OH-terminated α-cristobalite SiO2(101) with 4.9 single Si-OH groups per nm², band of the symmetric N-C stretch of CH3 bonded to N (one mode per cell) at the reacting site before the step O-Hf(C5H5)(NMe2)(OH)* + H2O → O-Hf(C5H5)(OH)2* + HNMe2 (earlier: HfCp(NMe2)3 binds at O-H and loses NMe2 as HNMe2, then H2O replaces the grafted group's NMe2 with OH, releasing HNMe2), 1.6 nm² per periodic cell; rev-vdW-DF2 (remark: such values missed their lab check in r2SCAN+rVV10); harmonic normal-mode frequency 939 cm⁻¹